First-principles data

cubic TaMoCo4 (F-43m, no. 216) by r²SCAN (remark: doubtful: a missing or small moment may come from starting with too little spin, or none) -> electronic density of states near the Fermi level (within about 0.2 eV) 1.634 states/eV per atom, direction-averaged ωp 3.255 eV, (ρλ)_avg over directions 9.081 10⁻¹⁶ Ω m²
rhombohedral ZrSiC2 (R3m, no. 160) by SevenNet-0 (machine-learned potential) -> mean atomic volume 13.4 Å^3/atom
tetragonal MgCdS2 (P-4m2, no. 115), -3.6% biaxial strain parallel to (001) by r²SCAN -> calculated smallest direct gap 2.613 eV
tetragonal Li5PO (P4/mmm, no. 123) by SCAN -> hole effective mass (harmonic mean over directions) 0.400 m0
FeGeF6 (R-3) by r2SCAN+rVV10 (remark: doubtful: the run may have ended in a false, metastable or unconverged electronic or spin state) -> electronic density of states near the Fermi level (within about 0.2 eV) 0.660 states/eV per atom, spin polarization near the Fermi level -100 %
tetragonal Pd8Te (I4/mmm, no. 139), ε_[001] = -2%, uniaxial by optB88-vdW -> electronic density of states near the Fermi level (within about 0.2 eV) 1.036 states/eV per atom
hexagonal-diamond Ge (P6_3/mmc, no. 194), +2.4% biaxial strain parallel to (0001), zero out-of-plane strain by r²SCAN -> mean in-plane normal stress in the tension-positive convention 3.932 GPa
tetragonal Tl2ZnF4 (I4/mmm, no. 139) by GGA-PBEsol -> calculated smallest direct gap 3.481 eV
LaFBrI (R3m) by rVV10 -> hole effective mass (harmonic mean over directions) 0.835 m0, shear modulus (VRH average) 14.38 GPa, Young's modulus E in the Hill approximation 37.21 GPa, elastic stiffness coefficient c11 82.73 GPa, elastic stiffness coefficient c12 36.75 GPa
rhombohedral VSn (R-3m, no. 166) by RPA@r2SCAN -> energy difference ΔE with respect to the P6/mmm phase 341.8 meV/atom
kesterite Cu2CdGeSe4 by GGA-PBEsol -> mean atomic volume 22.7 Å^3/atom
tetragonal Ti2Ru (P4/mmm, no. 123) by GGA-PBEsol -> mean atomic volume 14.9 Å^3/atom
orthorhombic Ta3Ru4Cu (Pmmm, no. 47), ε_[001] = +4.5%, uniaxial by LDA -> electronic density of states near the Fermi level (within about 0.2 eV) 0.383 states/eV per atom
orthorhombic Ga4PAsSb2 (Pmm2, no. 25), ε_[010] = +0.75%, uniaxial by GGA-PBEsol -> mean atomic volume 24.9 Å^3/atom
NiPdZn2As2 (P-4m2), +1.5% uniaxial strain along [100], other dimensions held by r²SCAN -> electronic density of states near the Fermi level (within about 0.2 eV) 0.323 states/eV per atom
tetragonal Nb2MoZn (P4/mmm, no. 123), ε_[110] = -1.5%, uniaxial by PBEsol+DMFT -> largest long-lived d-shell local moment in the paramagnetic state 0.000 Bohr magnetons, largest instantaneous d-shell magnetic moment 1.757 Bohr magnetons, quasiparticle mass enhancement 1/Z 1.096
triclinic Mo3WS12 (P1, no. 1) by GGA-PBEsol -> formation energy from the elements -0.39 eV/atom
orthorhombic Cs2Pd3Se4 (Fmmm, no. 69) by r²SCAN -> mean atomic volume 29.6 Å^3/atom
Sc2MoO6 (I-42m) by PET-OMat-S (machine-learned potential) -> mean atomic volume 12.4 Å^3/atom
Co3IrGe4 (Pm) by GGA-PBEsol -> K0 182 GPa
corundum-type V2O3 (R-3c) by GGA-PBEsol -> electronic density of states near the Fermi level (within about 0.2 eV) 0.304 states/eV per atom, spin polarization near the Fermi level 22.90 %, largest single-site spin moment (m_max) 0.868 Bohr magnetons; vs measured: ordered moment = 1.2 μB (for V)
rutile (TiO2) by GGA-PBEsol (remark: without LO-TO splitting) -> highest-frequency Γ mode without LO–TO splitting 795 1/cm; vs measured: highest zone-centre phonon = 24.78 THz, or 826.6 cm⁻¹ (rutile, B2g mode, Raman scattering)
CdZn4Se2Te3 (R3m) by GGA-PBEsol -> shear modulus (VRH average) 22.03 GPa, Young's modulus E in the Hill approximation 57.86 GPa, elastic stiffness coefficient c11 83.92 GPa, elastic stiffness coefficient c12 34.91 GPa, elastic stiffness coefficient c13 32.42 GPa
TiNbN (P4/nmm) by r²SCAN -> calculated bandgap energy 0.00 eV